GGA-PBEsol predicts that hexagonal U<sub>2</sub>NiZnSn<sub>2</sub> (P-6m2, #187) (ε<sub>biax</sub> = +3% in the (0001) plane) has a mean atomic volume of 19.8 A^3/atom.
r²SCAN predicts that Y3Pd2Sn7 (R-3m) has a ρ of 7.328 g/cm3, an avg. NN distance r<sub>NN</sub> of 2.949 Å, a lattice parameter a of 6.179 Å, a lattice parameter c of 26.94 Å and a mean radius of the first coordination shell around the tin site of 2.989 Å.
PET-OMat-S (machine-learned potential) predicts that MnFe4Co4Ni (P4mm) has a formation energy per atom of 0.03 eV atom⁻¹.
GGA-PBEsol gives rhombohedral Cu<sub>2</sub>Cr<sub>3</sub>TaS<sub>8</sub> (R-3m, #166) (UUD spin structure) a magnetic moment per atom of 0.21 Bohr magnetons per atom.
LDA gives MgPd5Ag2 (I4/mmm) a D(E) averaged from about 0.2 eV below to about 0.2 eV above E<sub>F</sub> of 0.774 states/eV per atom.
EAM (force field) gives Au3Ag4 (Immm) (+1.5% uniaxial strain along [100]) an energy difference ΔE with respect to the unstrained lattice of 1.189 meV atom⁻¹ and a uniaxial stress σ (positive in tension) of 1.450 GPa.
LDA predicts that cubic Fe<sub>3</sub>Zn (Fm-3m, #225) has a calculated E<sub>g</sub> of 0.00 eV.
LDA predicts that CsK2TlCl4 (P2/m) has a calculated minimum vertical band gap of 3.842 eV.
r²SCAN+SOC predicts that monoclinic Nb<sub>10</sub>PdPt (C2/m, #12) has a D(E) averaged from about 0.4 eV below to about 0.4 eV above E<sub>F</sub> of 0.883 states/eV per atom.
EAM (force field) predicts that cubic TiFe<sub>5</sub> (F-43m, #216) (remark: without LO-TO splitting) has a highest optical phonon frequency at Γ of 461 1/cm.
LAK gives In2Ga3As5 (Imm2) (+3% biaxial strain in the (001) plane) an energy difference ΔE with respect to the unstrained lattice of 13.90 meV atom⁻¹ and an average in-plane stress (tensile positive) of 2.728 GPa.
LDA gives CoPt2Ni (P4/mmm) a D(E) averaged from about 0.2 eV below to about 0.2 eV above E<sub>F</sub> of 1.245 states/eV per atom, a Fermi-surface average of v<sub>F</sub> of 3.245 10⁵ m/s, a spin polarization near the Fermi level of -39.67 % and a highest spin magnetic moment among all atomic sites of 1.785 μB.
SevenNet-0 (machine-learned potential) gives tetragonal LaAsS<sub>4</sub> (I4<sub>1</sub>/a, #88) a mean atomic volume of 23.7 A^3/atom.
WC predicts that MnGaSn (I4/mmm) (spins ferromagnetic) has a magnetic moment per atom of 0.72 Bohr magnetons per atom.
GGA-PBEsol predicts that Ce2YMn4Sn4 (Immm) has a formation energy per atom of -0.23 eV atom⁻¹.
GGA-PBEsol predicts that rhombohedral Ru<sub>7</sub>Co (R-3m, #166) has a mean atomic volume of 13.4 A^3/atom.
optB86b-vdW predicts that tetragonal TaPt<sub>6</sub>Sb (P4/mmm, #123) has a calculated E<sub>g</sub> of 0.00 eV.
PBEsol+SOC predicts that CrB2 (Cmmm) (spins up-down-up-down) has a calculated E<sub>g</sub> of 0.00 eV. Experiment gives CrB2 (P6/mmm) a band gap of 0 eV (a metal, no gap).
HSE gives monoclinic La<sub>3</sub>YAu<sub>4</sub>Sn<sub>4</sub> (C2/m, #12) a mean atomic volume of 26.0 A^3/atom.
LDA predicts that tetragonal Mg<sub>3</sub>BN<sub>3</sub> (P4/mmm, #123) ((001) plane strained biaxially by +2%, remaining dimensions unchanged) has a calculated minimum vertical band gap of 0.390 eV.
HISS predicts that hexagonal MoPt<sub>7</sub> (P-6m2, #187) has a D(E) averaged from about 0.2 eV below to about 0.2 eV above E<sub>F</sub> of 0.796 states/eV per atom, a modulus of rigidity (Hill average) of 69.51 GPa, an E<sub>VRH</sub> of 193.3 GPa, a single-crystal elastic constant C11 of 448.2 GPa, a single-crystal elastic constant C12 of 228.1 GPa and a single-crystal elastic constant C13 of 230.4 GPa.
GGA-PBEsol gives tetragonal Zr<sub>8</sub>In<sub>4</sub>Cd<sub>3</sub>Ga (I4/mmm, #139) (ε = -1.5% along [001], all other strain components zero) a D(E) averaged from about 0.4 eV below to about 0.4 eV above E<sub>F</sub> of 0.715 states/eV per atom, an energy difference ΔE with respect to the unstrained lattice of 2.369 meV atom⁻¹ and a uniaxial stress σ (positive in tension) of -2.317 GPa.
GGA-PBEsol gives rhombohedral CaMoF<sub>6</sub> (R-3m, #166) a D(E) averaged from about 0.2 eV below to about 0.2 eV above E<sub>F</sub> of 0.941 states/eV per atom, a spin polarization near the Fermi level of 100 % and a highest spin magnetic moment among all atomic sites of 1.046 μB.
WC gives monoclinic SrRuO<sub>3</sub> (P2<sub>1</sub>/m, #11) a calculated E<sub>g</sub> of 0.70 eV. In the lab, SrRuO3 (phase not stated) shows a band gap of 0 eV (metallic, no gap).
r²SCAN gives tetragonal FeIr<sub>3</sub>Ga<sub>2</sub> (P4/mmm, #123) (ε<sub>biax</sub> = +2% in the (110) plane) a D(E) averaged from about 0.2 eV below to about 0.2 eV above E<sub>F</sub> of 0.317 states/eV per atom, a spin polarization near the Fermi level of -25.34 % and a highest spin magnetic moment among all atomic sites of 3.367 μB.
r²SCAN gives tetragonal Ba<sub>5</sub>Sb<sub>2</sub>OS (P4/mmm, #123) an electron band mass of 0.27 m₀.
HSE predicts that CsLi3S2 (P-4m2) has a calculated minimum vertical band gap of 3.323 eV and a harmonic mean of the directional hole effective masses of 1.211 m₀.
SevenNet-0 (machine-learned potential) predicts that tetragonal Mn<sub>5</sub>ZnGa<sub>4</sub> (P4/mmm, #123) has a lowest optical phonon frequency at Γ (imaginary shown as negative) of 51.89 1/cm.
PBEsol+U+SOC predicts that tetragonal CuAl<sub>3</sub>P<sub>2</sub>Se<sub>2</sub> (P-4m2, #115) (remark: without LO-TO splitting) has a highest optical phonon frequency at Γ of 447 1/cm.
GGA-PBEsol predicts that TaGeAs (P4/nmm) has a mean atomic volume of 16.6 A^3/atom.
SevenNet-l3i5 (machine-learned potential) predicts that monoclinic CoIr<sub>2</sub>Al<sub>4</sub> (C2/m, #12) (remark: without LO-TO splitting) has a highest optical phonon frequency at Γ of 377 1/cm.
r²SCAN predicts that orthorhombic Nb<sub>15</sub>Co (Cmmm, #65) (ε = +1.6% along [010], all other strain components zero) has a D(E) averaged from about 0.4 eV below to about 0.4 eV above E<sub>F</sub> of 1.153 states/eV per atom, an energy difference ΔE with respect to the unstrained lattice of 2.947 meV atom⁻¹ and a uniaxial stress σ (positive in tension) of 3.280 GPa.